{"compound": "hexagonal Zn₂PtMg₃Y₃", "space_group": "No. 189", "method": "r²SCAN", "electronic density of states at the Fermi level N(E_F) [per eV per atom]": 1.06}
{"compound": "Sr4Au9Al13", "space_group": "P-6m2", "method": "r²SCAN", "electronic density of states at the Fermi level N(E_F) [per eV per atom]": 0.34}
{"compound": "tetragonal Ga₄Au₃ScLa₂", "space_group": "No. 115", "method": "r²SCAN", "electronic density of states at the Fermi level N(E_F) [per eV per atom]": 0.53}
{"compound": "hexagonal Al₃CuMg₃Si₂", "space_group": "No. 189", "method": "r²SCAN", "electronic density of states at the Fermi level N(E_F) [per eV per atom]": 0.29}
{"compound": "orthorhombic InCaBaN", "space_group": "No. 63", "method": "r2SCAN+rVV10", "electronic density of states at the Fermi level N(E_F) [per eV per atom]": 0.33}
{"compound": "Y4RhSn8", "space_group": "Pmm2", "method": "r²SCAN", "electronic density of states at the Fermi level N(E_F) [per eV per atom]": 0.42}
{"compound": "LaSc2", "space_group": "R-3m", "method": "r²SCAN", "electronic density of states at the Fermi level N(E_F) [per eV per atom]": 1.30}
{"compound": "rhombohedral Rh₄Sb₃Te₅", "space_group": "No. 146", "method": "r²SCAN", "electronic density of states at the Fermi level N(E_F) [per eV per atom]": 0.38}
{"compound": "tetragonal Zn₄Au₃AgBa₂", "space_group": "No. 115", "method": "r²SCAN", "electronic density of states at the Fermi level N(E_F) [per eV per atom]": 0.43}
{"compound": "monoclinic Ga₃Ti₄Y₂N₃", "space_group": "No. 15", "method": "r²SCAN", "electronic density of states at the Fermi level N(E_F) [per eV per atom]": 0.48}
{"compound": "ScZr4P5", "space_group": "I4/mmm", "method": "r²SCAN", "electronic density of states at the Fermi level N(E_F) [per eV per atom]": 0.41}
{"compound": "orthorhombic BiSn₂In₅", "space_group": "No. 55", "method": "r²SCAN", "electronic density of states at the Fermi level N(E_F) [per eV per atom]": 0.41}
{"compound": "tetragonal Pt₃CrY₂Ge₄", "space_group": "No. 115", "method": "r²SCAN", "electronic density of states at the Fermi level N(E_F) [per eV per atom]": 0.32}
{"compound": "tetragonal GaNiCu₂S₄", "space_group": "No. 121", "method": "r²SCAN", "electronic density of states at the Fermi level N(E_F) [per eV per atom]": 0.37}
{"compound": "triclinic Sn₂PtMg₂", "space_group": "No. 2", "method": "r²SCAN", "electronic density of states at the Fermi level N(E_F) [per eV per atom]": 0.35}
{"compound": "tetragonal Rh₅Nb₄Mg", "space_group": "No. 123", "method": "r²SCAN", "electronic density of states at the Fermi level N(E_F) [per eV per atom]": 0.79}
{"compound": "monoclinic Co₃Ca₂Ge₅", "space_group": "No. 15", "method": "r²SCAN", "electronic density of states at the Fermi level N(E_F) [per eV per atom]": 0.34}
{"compound": "tetragonal Au₂HfMg", "space_group": "No. 123", "method": "r²SCAN", "electronic density of states at the Fermi level N(E_F) [per eV per atom]": 0.48}
{"compound": "tetragonal In₂CuRh", "space_group": "No. 123", "method": "r²SCAN", "electronic density of states at the Fermi level N(E_F) [per eV per atom]": 0.36}
{"compound": "Nb2MoRh9", "space_group": "P4/mmm", "method": "r²SCAN", "electronic density of states at the Fermi level N(E_F) [per eV per atom]": 0.54}
{"compound": "tetragonal AgPt₄", "space_group": "No. 139", "method": "r²SCAN", "electronic density of states at the Fermi level N(E_F) [per eV per atom]": 1.13}
{"compound": "tetragonal RhCrTa₂", "space_group": "No. 123", "method": "r²SCAN", "electronic density of states at the Fermi level N(E_F) [per eV per atom]": 0.73}
{"compound": "Ta2VMo", "space_group": "P4/mmm", "method": "r²SCAN", "electronic density of states at the Fermi level N(E_F) [per eV per atom]": 0.98}
{"compound": "tetragonal Al₃AgLa₄", "space_group": "No. 123", "method": "r²SCAN", "electronic density of states at the Fermi level N(E_F) [per eV per atom]": 0.55}
{"compound": "tetragonal Zn₁₂Ti", "space_group": "No. 139", "method": "r²SCAN", "electronic density of states at the Fermi level N(E_F) [per eV per atom]": 0.21}
{"compound": "orthorhombic GaCo₂LaN", "space_group": "No. 63", "method": "r²SCAN", "electronic density of states at the Fermi level N(E_F) [per eV per atom]": 0.42}
{"compound": "Y5AlTe4", "space_group": "I4/m", "method": "r2SCAN+rVV10", "electronic density of states at the Fermi level N(E_F) [per eV per atom]": 0.36}
{"compound": "SrPd2Si", "space_group": "Pmmn", "method": "r²SCAN", "electronic density of states at the Fermi level N(E_F) [per eV per atom]": 0.36}
{"compound": "tetragonal ZnAu₆Sr", "space_group": "No. 123", "method": "r²SCAN", "electronic density of states at the Fermi level N(E_F) [per eV per atom]": 0.36}
{"compound": "hexagonal Ti₆Sb₂S", "space_group": "No. 189", "method": "r²SCAN", "electronic density of states at the Fermi level N(E_F) [per eV per atom]": 0.89}
{"compound": "orthorhombic In₄NiBa", "space_group": "No. 51", "method": "r²SCAN", "electronic density of states at the Fermi level N(E_F) [per eV per atom]": 0.34}
{"compound": "orthorhombic AlFe₆Ti₅", "space_group": "No. 71", "method": "r²SCAN", "electronic density of states at the Fermi level N(E_F) [per eV per atom]": 0.26}